Computed values

At the DFT-r2SCAN level, orthorhombic intermetallic TaNbV₂Cr₂ (Imm2) (1 + 1 superlattice) shows an energy of formation of -0.05 eV/atom.
According to DFT-HSE06, MoWFe2Pt4 (P4/mmm) (2 + 2 superlattice) (remark: doubtful: it includes the strain energy of another functional's geometry) has an energy of formation of -0.40 eV/atom.
At the DFT-r2SCAN level, monoclinic Zr₂Cu₂SiGeP₂ (P2₁/m) (2 + 2 superlattice) shows an energy of formation of -0.77 eV/atom.
At the RPA@r2SCAN level, trigonal AgAlS₂ (silver aluminum sulfide) (P3m1) shows an energy of formation of -0.97 eV/atom.
At the DFT-HSE06 level, orthorhombic Rb₂AgP (rubidium silver phosphide) (Cmcm) shows an energy of formation of -0.33 eV/atom.
At the TM level, orthorhombic intermetallic CrFeIr₂ (Pmm2) (1 + 1 superlattice) (remark: doubtful: it includes the strain energy of another functional's geometry) shows an energy of formation of -0.11 eV/atom.
At the r2SCAN+D3(BJ) level, trigonal WNbSe₂S₂ (P3m1) (4 + 4 superlattice) shows an energy of formation of -0.93 eV/atom.
At the rVV10 level, HfNbSe2Te2 (P3m1) shows an energy of formation of -0.76 eV/atom.
According to DFT-PBEsol, hexagonal intermetallic ZrPdGa (P6₃/mmc) has an energy of formation of -0.79 eV/atom.
According to AM05, La2FeRuGe2 (P-4m2) (1 + 1 superlattice) (remark: doubtful: it includes the strain energy of another functional's geometry) has an energy of formation of -0.56 eV/atom.
According to RPA@r2SCAN, tetragonal intermetallic ScPtPdZn (I4̄m2) has an energy of formation of -0.94 eV/atom.
According to PET-MAD-S 1.6 (machine-learned potential), tetragonal intermetallic Rh₃Ir (I4/mmm) has an energy of formation of -0.01 eV/atom.
According to OFR2, cubic intermetallic Pd₃Al (Pm3̄m) has an energy of formation of -0.59 eV/atom.
According to DFT-r2SCAN, tetragonal TlAgSe (thallium silver selenide) (P4/nmm) has an energy of formation of -0.31 eV/atom. Measurements on TlAgSe (phase not stated) find a formation enthalpy of -74.3 kJ/mol (298 K, EMF).
At the SevenNet-0 (machine-learned potential) level, hexagonal EuAuAs (europium gold arsenide) (P6₃/mmc) shows an energy of formation of -0.94 eV/atom.
According to DFT-r2SCAN, tetragonal U₂SbAsSe₂ (P4̄m2) (1 + 1 superlattice) has an energy of formation of -1.28 eV/atom.
According to DFT-r2SCAN, Ta3Te (Pm-3n) has an energy of formation of 0.04 eV/atom.
According to DFT-HSE06, tetragonal intermetallic Sr₂AlInBi₄ (P4/mmm) (1 + 1 superlattice) has an energy of formation of -0.38 eV/atom.
At the MACE-MPA-0 (machine-learned potential) level, orthorhombic Zr₂TeSe (Pmc2₁) shows an energy of formation of -1.03 eV/atom.
At the DFT-HSE06 level, rhombohedral CsSbS₂ (R3m) shows an energy of formation of -0.64 eV/atom.
According to DFT-PBEsol, tetragonal NiPdB (nickel palladium boride) (P4/nbm) (2 + 2 superlattice) has an energy of formation of -0.20 eV/atom.
At the DFT-r2SCAN level, tetragonal VCoSi₂ (vanadium cobalt silicide) (P4/nmm) shows an energy of formation of -0.37 eV/atom.
At the DFT-HSE06 level, hexagonal intermetallic AuIn₂ (P6₃/mmc) shows an energy of formation of -0.13 eV/atom. As measured, AuIn2 (Fm-3m) has a formation enthalpy of -18 kcal/mol (298.15 K).
According to DFT-HSE06, orthorhombic intermetallic AuAlSn (Pmmn) (2 + 2 superlattice) (remark: doubtful: it includes the strain energy of another functional's geometry) has an energy of formation of -0.22 eV/atom.
According to PET-OMat-S (machine-learned potential), orthorhombic CsRbCaMgSb₂ (Pmm2) (1 + 1 superlattice) has an energy of formation of -0.69 eV/atom.
According to r2SCAN-L, orthorhombic intermetallic Ir₂Rh₄Al₃Ga₃ (Pmmm) (1 + 1 superlattice) (remark: doubtful: it includes the strain energy of another functional's geometry) has an energy of formation of -0.80 eV/atom.
According to PET-OMat-S (machine-learned potential), orthorhombic intermetallic CoCuPtAl₂ (Pmn2₁) (2 + 2 superlattice) has an energy of formation of -0.34 eV/atom.
According to rMS-RPBEl, Sr2CaIn2Sb4 (C2/m) (remark: doubtful: it includes the strain energy of another functional's geometry) has an energy of formation of -0.66 eV/atom.
According to DFT-PBEsol, orthorhombic VB (vanadium boride) (Pnma) has an energy of formation of -0.90 eV/atom. Measurements on VB (Cmcm) find a formation enthalpy of -138.49 kJ/mol (298 K).
At the RPA@r2SCAN level, delafossite CuGaO2 (R-3m) shows an energy of formation of -1.58 eV/atom.
According to DFT-HSE06, ε-TaN (P6̄2m) (remark: doubtful: it includes the strain energy of another functional's geometry) has an energy of formation of -1.34 eV/atom. In the lab, TaN (phase not stated) shows a formation enthalpy of -58.2 kcal/mol (298 K).
At the PET-OMat-S (machine-learned potential) level, Ni6MnBi (R-3m) (2 + 2 superlattice) shows an energy of formation of 0.04 eV/atom.